First-principles data

Formula, Theory, Remark, Result
hexagonal AgCoO₂(0001)/c-BN(111)B, r2SCAN+rVV10, -, work of separation 1.27 J/m²; shortest distance across 2.05 Å; interface dipole -0.622 eV
cubic SrF₂(111)/orthorhombic Sr₂Ge(100), r2SCAN+rVV10, -, work of separation 0.414 J/m²; shortest distance across 2.40 Å; interface dipole -0.534 eV
half-Heusler YNiSb(110)/tetragonal CuGaS₂(110), r2SCAN+rVV10, -, work of separation 1.41 J/m²; shortest distance across 2.26 Å; interface dipole -1.39 eV
hexagonal BaAg₅(112̄1)/tetragonal Ba₄Sb₂O(001), r2SCAN+rVV10, this method failed a lab check: work of separation, work of separation 0.894 J/m²
Fm-3m Al(111) on P-3m1 SrMg2As2(10-11), r2SCAN+rVV10, this method failed a lab check: work of separation, work of separation 0.703 J/m²
"I41/amd MoB(001) on Fm-3m TiC(100), fit 2", r2SCAN+rVV10, -, work of separation 3.37 J/m²; shortest distance across 1.64 Å; contact potential 0.125 eV
hexagonal VB₂(101̄2)/c-BN(110), r2SCAN+rVV10, this method failed a lab check: work of separation, work of separation 1.78 J/m²
trigonal IrGe₄(101̄1)/cubic MgSe₂(100), r2SCAN+rVV10, this method failed a lab check: work of separation, work of separation 0.735 J/m²
tetragonal CuAl₂(110)/tetragonal Hf₂Si(101), r2SCAN+rVV10, -, work of separation 3.22 J/m²; shortest distance across 2.45 Å; contact potential 0.857 eV
orthorhombic Bi₂S₃(100)/L-Mg₂NF(101), r2SCAN+rVV10, -, work of separation 0.513 J/m²; shortest distance across 2.64 Å; interface dipole 0.452 eV
Heusler Co₂FeGa(100)/tetragonal BaMoO₄(001), r2SCAN+rVV10, this method failed a lab check: work of separation, work of separation 0.986 J/m²
cubic Rb₂PbCl₆(111)/rhombohedral RbHoSe₂(0001), r2SCAN+rVV10, -, work of separation 0.591 J/m²; shortest distance across 3.17 Å; interface dipole 4.27 eV
fcc Al(110)/hexagonal NbAu₂(101̄1), r2SCAN+rVV10, -, work of separation 2.94 J/m²; shortest distance across 2.40 Å; contact potential -0.542 eV
"Pm-3m KTaO3(110) on Fm-3m CaS(100), fit 2", r2SCAN+rVV10, -, work of separation 0.815 J/m²; shortest distance across 2.19 Å; interface dipole 0.0783 eV
Fm-3m HoN(100) on P63/mmc WSe2(0001), r2SCAN+rVV10, -, work of separation 0.552 J/m²; shortest distance across 3.18 Å; interface dipole -0.628 eV
"TiSi₂(111) (Fddd)/orthorhombic Y₃Ge₄(001), fit 2", r2SCAN+rVV10, -, work of separation 1.98 J/m²; shortest distance across 2.44 Å; contact potential 1.60 eV
Zn(0001) on Al-ended Ta2AlC(0001) (211 MAX structure), r2SCAN+rVV10, -, work of separation 1.85 J/m²; work of adhesion (at most twice the metal's surface energy) 1.15 J/m²; contact angle 0 degrees; spacing 2.42 Å
Fm-3m ThO2(111) on R-3m TlErS2(0001), r2SCAN+rVV10, -, work of separation 0.271 J/m²; shortest distance across 3.48 Å; interface dipole 0.266 eV
hexagonal PtSn(101̄1)/orthorhombic RuP₂(101), r2SCAN+rVV10, this method failed a lab check: work of separation, work of separation 2.65 J/m²
P4/nmm BiOCl(001) on Pm-3m KTaO3(100), r2SCAN+rVV10, -, work of separation 0.193 J/m²; shortest distance across 3.35 Å; interface dipole 0.184 eV
P-3m1 SiTe2(01-11) on R-3m LaCuO2(01-12), r2SCAN+rVV10, this method failed a lab check: work of separation, work of separation 0.546 J/m²
hexagonal AlB₂(101̄2)/cubic ZrIr₃(100), r2SCAN+rVV10, -, work of separation 5.39 J/m²; shortest distance across 2.15 Å; contact potential -1.22 eV
rhombohedral RbHoO₂(0001)/orthorhombic Tl₂BeF₄(100), r2SCAN+rVV10, -, work of separation 1.05 J/m²; shortest distance across 2.41 Å
"bcc Li(100)/cubic CoSi(110), fit 4", r2SCAN+rVV10, -, work of separation 2.26 J/m²; shortest distance across 2.39 Å; contact potential -2.04 eV
orthorhombic NiGe(101)/cubic AlAs(110), r2SCAN+rVV10, this method failed a lab check: work of separation, work of separation 1.52 J/m²
"fcc Al(111)/monoclinic Al₂Ge₂O₇(111̄), fit 2", r2SCAN+rVV10, this method failed a lab check: work of separation, work of separation 1.01 J/m²
cubic HfO₂(111)/cubic PbSe(100), r2SCAN+rVV10, -, work of separation 0.508 J/m²; shortest distance across 2.45 Å; interface dipole 0.353 eV
tetragonal CrO₂(100)/hexagonal WC(101̄0), r2SCAN+rVV10, -, work of separation 1.38 J/m²; shortest distance across 2.09 Å; contact potential 1.04 eV
413 MAX phase AlTi₄N₃(0001)/cubic BeSe(110), r2SCAN+rVV10, this method failed a lab check: work of separation, work of separation 2.25 J/m²
tetragonal ZrH₂(101)/bcc W(110), r2SCAN+rVV10, -, work of separation 3.66 J/m²; shortest distance across 1.90 Å; contact potential -1.20 eV
I23 Bi12GeO20(100) on R-3m BaSiF6(10-10), r2SCAN+rVV10, -, work of separation 0.406 J/m²; shortest distance across 2.66 Å; interface dipole -0.338 eV
fcc Al(110)/cubic Li₂S(111), r2SCAN+rVV10, this method failed a lab check: work of separation, work of separation 0.371 J/m²